First-principles data

With DFT (PBEsol), we obtain for Ga4Al2P4SbAs (#65) a calculated VBM–CBM gap of 0.00 eV. With HSE06 hybrid DFT, we obtain for LaBiO3 (#62) a calculated VBM–CBM gap of 3.85 eV. Calculations on MgNi2Si2 (#139) with HSE12s yield a calculated VBM–CBM gap of 0.00 eV. Calculations on an atomically thin sheet of TeSe2 (#5) (2-layer) with evGW0@r²SCAN yield a calculated VBM–CBM gap of 2.77 eV. Calculations on the (001) surface of Mg5Pt2 (C2/c) (11.2 Å film) with HISS yield a calculated VBM–CBM gap of 0.00 eV. Calculations on a (11-20)-oriented surface of ordered AlAs0.25Sb0.75 (#156) (film 4.3 angstroms in thickness) with EV93 yield a calculated VBM–CBM gap of 1.74 eV. Calculations on a (100)-oriented surface of Ti2Ga5 (#127) (film 13.6 angstroms in thickness) with r²SCAN+SOC yield a calculated VBM–CBM gap of 0.00 eV. With WC, we obtain for a (010)-oriented surface of Pb5SSe2Te2 (#12) (film 8.8 angstroms in thickness) a calculated VBM–CBM gap of 1.09 eV. With HSE06 hybrid DFT, we obtain for a (110)-oriented surface of RuRhPt2Al4 (#99) (film 10.9 angstroms in thickness) a calculated VBM–CBM gap of 0.00 eV. Calculations on a (010)-oriented surface of Ca2MnBiO6 (#12) (film 8.3 angstroms in thickness) with HSE06 hybrid DFT (remark: not the ground state) yield a calculated VBM–CBM gap of 0.00 eV. Calculations on a (11-20)-oriented surface of Sc2AsTe (#194) (film 5.9 angstroms in thickness) with HSE12 yield a calculated VBM–CBM gap of 0.00 eV. With HISS, we obtain for a (010)-oriented surface of InAl3As3Sb (#8) (film 10.4 angstroms in thickness) a calculated VBM–CBM gap of 1.62 eV. With rVV10, we obtain for a (110)-oriented surface of V2WRh (#123) (film 8.6 angstroms in thickness) a calculated VBM–CBM gap of 0.00 eV. With DFT (PBEsol), we obtain for the (10-10) surface of TaWN (P31m) (4.5 Å film) a calculated VBM–CBM gap of 0.00 eV. With HSE06 hybrid DFT, we obtain for a (11-20)-oriented surface of CaLaPd4Ge2 (#187) (film 8.7 angstroms in thickness) a calculated VBM–CBM gap of 0.00 eV. With HISS, we obtain for a (010)-oriented surface of ScZr7 (#71) (film 9.8 angstroms in thickness) a calculated VBM–CBM gap of 0.00 eV. With HSE06 hybrid DFT, we obtain for olivine magnesium orthogermanate a calculated VBM–CBM gap of 5.46 eV. When Mg2GeO4 (spinel, Fd-3m) is measured, the optical gap is 5.1 eV (film, spectroscopic ellipsometry). With SOGGA, we obtain for Ta2Te2Se (#6) a calculated VBM–CBM gap of 0.00 eV. With HSE06 hybrid DFT, we obtain for a (110)-oriented surface of Ti4Nb3 (#139) (film 9.2 angstroms in thickness) a calculated VBM–CBM gap of 0.00 eV. With DFT-LDA, we obtain for the (101) surface of ScV2Ga4 (I4/mmm) (16.0 Å film) a calculated VBM–CBM gap of 0.00 eV. Calculations on ScRhAu2 (#119) with BLYP yield a calculated VBM–CBM gap of 0.00 eV. Calculations on Y4ZnAl3 (P4/mmm) with r²SCAN+SOC yield a calculated VBM–CBM gap of 0.00 eV. With DFT (PBEsol), we obtain for a (001)-oriented surface of HfTi5In6 (#71) (film 12.6 angstroms in thickness) a calculated VBM–CBM gap of 0.00 eV. Calculations on MnSi2 (manganese disilicide) (#139) with HISS yield a calculated VBM–CBM gap of 0.00 eV.